LAK on r²SCAN geometries run on underdense amorphous InGaZnO4 of density 5.53 g/cm³, O atom (bonded to 2 In and 1 Zn; 2.71 Å from the defect) at an O vacancy holding one H (charge -1; as H on metal; the missing O was bonded to 1 In and 2 Ga; nearest metals Ga at 1.6 Å, In at 2.1 Å, Ga at 2.5 Å, Zn at 3.4 Å and In at 3.5 Å) (remark: such values missed their lab check; a learned potential made the glass; metals trap two of the electrons, and in HSE06 such forms are almost never as stable as charge +1; includes a lasting rearrangement of the glass) finished: quadrupole coupling C_Q of ¹⁷O = -3.60 MHz